{"compound": "Ga3GeSbAs2", "space_group": "Imm2", "system": "(172) surface", "method": "r2SCAN+rVV10", "surface energy per unit area [J/m2]": 0.83}
{"compound": "Ti2Be2C3", "space_group": "P63/mmc", "system": "(10-10) surface", "method": "DFT-r2SCAN", "surface energy per unit area [J/m2]": 1.90}
{"compound": "(100) CaAgI3 surface", "space_group": "#12", "method": "DFT-r2SCAN", "surface energy per unit area [J/m2]": 0.13}
{"compound": "(111) AlSb(BO3)2 surface", "space_group": "#5", "method": "r2SCAN+rVV10", "surface energy per unit area [J/m2]": 1.05}
{"compound": "(10-14) Mo2TcC surface", "space_group": "#166", "method": "DFT-r2SCAN", "surface energy per unit area [J/m2]": 1.78}
{"compound": "(210) sulfur(IV) fluoride surface", "space_group": "#43", "method": "r2SCAN+rVV10", "surface energy per unit area [J/m2]": 0.11}
{"compound": "(10-10) Ca3Rh5In surface", "space_group": "#164", "method": "DFT-r2SCAN", "surface energy per unit area [J/m2]": 1.46}
{"compound": "(110) Li2CaO surface", "space_group": "#129", "method": "DFT-r2SCAN", "surface energy per unit area [J/m2]": 0.57}